formula & symmetry & system & theory & calculated bandgap energy [eV] \\
\hline
AlSbO$_4$ & #109 & start: r²SCAN & GW (G0W0 from r²SCAN) & 4.35 \\